compound	space group	functional	result
Cs$_{3}$SI	Cmcm	HSE06	calculated least direct gap 2.34 eV
Na$_{4}$CdO$_{3}$	Imm2	HSE06	calculated least direct gap 2.65 eV; calculated band gap with spin-orbit coupling 2.62 eV
AgSbTe$_{3}$	C2	HSE06+D3	calculated least direct gap 0.23 eV; density 7.22 g/cm³
PBr$_{5}$	F$\bar{4}$3m	HSE06	calculated least direct gap 3.04 eV
BaI$_{2}$	Fm$\bar{3}$m	HSE06	calculated least direct gap 4.51 eV
La$_{2}$HfO$_{5}$	Pnma	HSE06	calculated least direct gap 5.61 eV; calculated band gap with spin-orbit coupling 5.56 eV
Ge$_{2}$ON$_{2}$	Cmc2$_{1}$	HSE06	calculated least direct gap 4.56 eV; calculated band gap with spin-orbit coupling 4.43 eV
HfTcO4	P2/c	HSE06	calculated least direct gap 3.29 eV
AgZn$_{2}$InSe$_{4}$	I$\bar{4}$2m	HSE06	calculated least direct gap 1.53 eV
MgCd$_{2}$FeSn$_{2}$O$_{8}$	C2/m	r²SCAN+U	calculated least direct gap 0.08 eV
AlPO$_{4}$	I4$_{1}$/amd	HSE06	calculated least direct gap 7.45 eV
La2CuMnO6	P-1	HSE06	calculated least direct gap 2.67 eV